Relaxed structures from a DFT study of the aqueous cleavage of the Si-N bond of SiF3-N(SiH3)2 (a cluster model of silicon nitride) by HF; 6 further explicit waters

They can include metastable forms and fragments. Learned potentials proposed many of the starting structures.

The reactants' complex (4 F, 19 H, 1 N, 6 O and 3 Si atoms, singlet), relaxed in B3LYP-D4 in a continuum of water:
33
pbc="F F F"
F -0.035 1.372 -0.307
Si -1.069 1.182 -1.496
F -0.859 2.481 -2.413
F -0.569 0.014 -2.455
N -2.679 1.108 -1.021
Si -3.959 1.55 -2.165
Si -3.25 0.646 0.586
F 2.626 0.129 -1.888
O 0.019 -0.757 2.575
O 2.707 -0.322 2.259
O 3.182 1.539 0.347
O 2.945 -2.717 0.962
O 1.517 -1.826 -1.135
O -0.833 -1.238 0.056
H -5.103 0.637 -1.937
H -4.395 2.949 -1.953
H -3.428 1.386 -3.537
H -4.458 1.476 0.827
H -2.225 0.953 1.603
H -3.65 -0.776 0.643
H 2.062 -2.206 -0.39
H -0.403 0.068 2.859
H 0.982 -0.544 2.506
H 0.632 -1.61 -0.732
H 3.229 -0.115 3.048
H 2.915 0.391 1.597
H 3.019 1.066 -0.502
H 4.112 1.81 0.311
H 3.871 -2.904 0.744
H 2.107 -0.747 -1.548
H 2.964 -1.882 1.491
H -0.557 -1.102 1.001
H -1.417 -2.01 0.062

The products' complex (4 F, 19 H, 1 N, 6 O and 3 Si atoms, singlet), relaxed in B3LYP-D4 in a continuum of water:
33
pbc="F F F"
F -2.182 -2.549 -1.805
Si -0.818 -2.688 -0.912
F -1.722 -2.364 0.488
F -0.47 -4.178 -0.333
N -0.961 0.552 1.106
Si -0.623 0.391 2.89
Si -2.709 0.618 0.587
F 0.056 -3.025 -2.321
O 2.103 -1.194 1.462
O 1.818 -0.075 -2.177
O 2.794 1.125 0.048
O 0.147 -1.386 -0.545
O -0.174 1.791 -2.568
O 0.421 2.643 -0.063
H 0.712 0.965 3.133
H -0.713 -1.042 3.215
H -1.685 1.171 3.558
H -3.117 2.021 0.797
H -3.464 -0.295 1.463
H -2.749 0.24 -0.836
H 0.161 2.466 -1.006
H -0.496 -0.226 0.563
H 2.796 -1.871 1.431
H 2.473 -0.442 -2.789
H 2.323 0.37 -1.444
H 2.593 0.365 0.641
H 2.026 1.731 0.134
H -0.476 1.419 0.74
H 0.77 -1.047 -1.239
H -1.021 1.319 -2.546
H 0.512 1.082 -2.565
H 0.226 3.576 0.11
H 1.449 -1.466 0.784

An intermediate (4 F, 19 H, 1 N, 6 O and 3 Si atoms, singlet), relaxed in B3LYP-D4 in a continuum of water:
33
pbc="F F F"
F -0.636 0.686 0.916
Si -0.28 1.022 -0.643
F -1.955 0.924 -1.004
F 1.386 0.966 -0.232
N -0.16 2.638 -1.242
Si 1.37 3.489 -1.13
Si -1.571 3.404 -1.95
F -0.038 -0.276 -1.624
O 0.025 -1.836 2.928
O 2.239 -0.805 1.688
O -3.288 -1.181 0.176
O 2.572 -3.199 0.374
O 0.202 -3.002 -0.908
O -1.422 -2.769 1.021
H 2.435 2.859 -1.948
H 1.155 4.859 -1.655
H 1.842 3.617 0.269
H -1.156 4.747 -2.423
H -2.668 3.594 -0.972
H -2.088 2.658 -3.123
H -0.763 -2.884 0.22
H -0.414 -1.137 3.438
H 0.825 -1.409 2.53
H 1.103 -3.099 -0.496
H 2.943 -0.423 2.234
H 1.996 -0.111 1.039
H -2.89 -0.387 -0.238
H -3.86 -0.843 0.883
H 3.356 -3.181 -0.196
H 0.199 -2.112 -1.305
H 2.574 -2.334 0.85
H -0.883 -2.357 1.793
H -2.151 -2.117 0.731

An intermediate (4 F, 19 H, 1 N, 6 O and 3 Si atoms, singlet), relaxed in B3LYP-D4 in a continuum of water:
33
pbc="F F F"
F -0.962 1.762 0.415
Si -1.336 0.113 0.433
F -1.774 0.143 -1.197
F -2.915 0.385 0.912
N -1.739 -1.839 0.419
Si -0.754 -2.833 -0.741
Si -1.798 -2.569 2.082
F -0.813 -0.049 2.022
O 1.394 0.705 -2.165
O 2.311 0.056 1.582
O 0.354 -0.32 -0.093
O 2.878 2.702 -1.032
O 1.466 2.653 1.342
O -0.905 1.819 -3.202
H -1.556 -4.055 -0.983
H -0.541 -2.119 -2.007
H 0.502 -3.197 -0.059
H -2.735 -1.807 2.924
H -2.309 -3.947 1.888
H -0.428 -2.633 2.618
H -2.707 -1.872 0.067
H 0.663 1.153 -2.654
H 1.42 3.388 1.972
H 2.13 1.019 1.695
H 2.183 -0.335 2.46
H 1.083 -0.256 0.608
H 0.743 0.096 -0.963
H 3.787 2.422 -0.846
H 2.442 2.757 -0.15
H 0.541 2.453 1.085
H 1.964 1.434 -1.81
H -1.386 1.268 -2.553
H -1.201 1.503 -4.07

An intermediate (4 F, 19 H, 1 N, 6 O and 3 Si atoms, singlet), relaxed in B3LYP-D4 in a continuum of water:
33
pbc="F F F"
F -0.954 1.822 0.612
Si -1.302 0.157 0.524
F -1.845 0.299 -1.085
F -2.882 0.411 1.063
N -1.77 -1.8 0.406
Si -0.728 -2.692 -0.777
Si -1.884 -2.608 2.02
F -0.79 -0.097 2.12
O 1.365 0.707 -2.064
O 2.419 0.023 1.641
O 0.292 -0.258 -0.071
O 2.696 2.714 -1.107
O 1.526 2.63 1.355
O -0.801 1.529 -3.265
H -1.465 -3.952 -1.056
H -0.572 -1.952 -2.038
H 0.547 -3.038 -0.122
H -2.788 -1.852 2.902
H -2.457 -3.952 1.764
H -0.523 -2.765 2.564
H -2.725 -1.803 0.019
H 0.613 1.064 -2.638
H 1.521 3.376 1.973
H 2.21 0.982 1.717
H 2.307 -0.331 2.536
H 1.002 -0.278 0.614
H 0.879 0.278 -1.192
H 3.641 2.517 -1.015
H 2.345 2.765 -0.182
H 0.585 2.429 1.156
H 1.912 1.501 -1.733
H -1.343 1.116 -2.559
H -1.033 1.057 -4.08

An intermediate (4 F, 19 H, 1 N, 6 O and 3 Si atoms, singlet), relaxed in B3LYP-D4 in a continuum of water:
33
pbc="F F F"
F 1.493 -2.862 0.142
Si 1.121 -1.228 0.32
F 2.599 -0.88 1.065
F -0.39 -1.468 -0.528
N 0.264 -1.383 1.908
Si 1.081 -0.888 3.346
Si -1.295 -2.117 1.97
F 1.851 -0.894 -1.205
O 0.995 0.168 -3.497
O -1.714 2.217 -1.518
O -1.667 1.525 1.16
O 0.742 0.641 0.334
O 1.033 2.323 -1.759
O -1.364 -0.08 -2.466
H 0.121 -0.935 4.483
H 2.226 -1.758 3.731
H 1.587 0.508 3.28
H -2.396 -1.243 1.468
H -1.381 -3.396 1.22
H -1.633 -2.425 3.386
H 1.732 2.994 -1.748
H 1.181 1.778 -2.562
H 1.295 -0.18 -4.351
H -1.821 2.068 -0.55
H -1.573 0.882 -2.075
H -1.684 2.162 1.892
H -2.267 0.807 1.423
H 1.439 -0.358 -2.794
H 0.924 1.207 -0.464
H -0.779 2.514 -1.609
H -0.134 0.924 0.707
H -0.517 0.02 -3.02
H -1.071 -0.642 -1.69

An intermediate (4 F, 19 H, 1 N, 6 O and 3 Si atoms, singlet), relaxed in B3LYP-D4 in a continuum of water:
33
pbc="F F F"
F -0.701 -2.014 -0.818
Si -1.592 -0.912 -0.023
F -0.868 0.127 0.98
F -3.18 -0.788 -0.328
N -1.272 0.331 -1.476
Si -1.213 -0.431 -3.129
Si -2.33 1.811 -1.43
F -1.88 -1.989 1.218
O 2.243 -1.332 2.127
O 2.265 -1.207 -0.644
O 1.642 1.111 3.125
O 1.193 2.825 1.071
O 1.322 1.324 -1.142
O 0.147 -3.007 2.873
H -2.289 -1.436 -3.199
H 0.13 -1.007 -3.316
H -1.457 0.664 -4.094
H -3.543 1.499 -2.212
H -2.644 2.115 -0.022
H -1.554 2.897 -2.061
H -0.603 -2.727 2.315
H 2.242 -1.305 1.14
H 1.839 0.204 2.763
H 1.964 -0.292 -0.856
H 1.547 -1.778 -0.958
H 0.839 1.001 3.657
H -0.292 0.696 -1.324
H 1.365 2.217 1.838
H 1.86 3.524 1.147
H 1.671 1.844 -1.881
H 1.328 1.926 -0.346
H 0.298 -3.935 2.638
H 1.52 -1.955 2.37
